{"formula": "BaV2O6", "sg": "C2/m", "xc": "r²SCAN+rVV10", "mass density [g cm⁻³]": 4.61, "E_hull (compound itself excluded from the hull) [meV per atom]": 65, "atomisation energy per atom [eV atom⁻¹]": 6.05}
{"formula": "orthorhombic K2Mn3P3", "sg": "Imm2", "xc": "DFT (r2SCAN)", "remark": "the magnetic order is undecided", "net magnetic moment μ [Bohr magnetons per atom]": 0.50}
{"formula": "orthorhombic Y2FeRuO7", "sg": "Imma", "xc": "r²SCAN+U", "mass density [g cm⁻³]": 5.70, "E_hull (compound itself excluded from the hull) [meV per atom]": -9, "DOS at the Fermi level [per eV per atom]": 0.01}
{"formula": "orthorhombic Sc(CN2)F", "sg": "Pmmm", "xc": "DFT (r2SCAN)", "E_hull (compound itself excluded from the hull) [meV per atom]": 20}
{"formula": "Co4Mn11O24", "sg": "Cm", "case": "transition: Curie", "xc": "r²SCAN+U fit to orders, Monte Carlo", "Curie temperature from energy mapping [K]": 209}
{"formula": "CuU3O10", "sg": "P-1", "xc": "DFT (r2SCAN)", "enthalpy of formation [eV atom⁻¹]": -2.89}
{"formula": "trigonal CuNb2S4", "sg": "P3m1", "xc": "r²SCAN+rVV10", "net magnetic moment μ [Bohr magnetons per atom]": 0.02}
{"formula": "triclinic NbSe2ICl", "sg": "P-1", "xc": "r²SCAN+rVV10", "mass density [g cm⁻³]": 5.13, "E_hull (compound itself excluded from the hull) [meV per atom]": 5, "atomisation energy per atom [eV atom⁻¹]": 3.90}
{"formula": "CaPt2Zn3", "sg": "Cmcm", "xc": "DFT (r2SCAN)", "V/N [Å3/atom]": 18.6}
{"formula": "tetragonal Fe4Ni5Ge3", "sg": "P4/mmm", "xc": "DFT (r2SCAN)", "elastic shear modulus [GPa]": 80, "Young's modulus [GPa]": 211}
{"formula": "tetragonal sodium tetrathiostannate (Na4SnS4)", "sg": "P-42_1c", "xc": "r²SCAN+rVV10", "elastic shear modulus [GPa]": 12, "Young's modulus [GPa]": 32}
{"formula": "rhombohedral MgFe2TiO6", "sg": "R3", "xc": "r²SCAN+U", "theoretical bandgap [eV]": 2.35}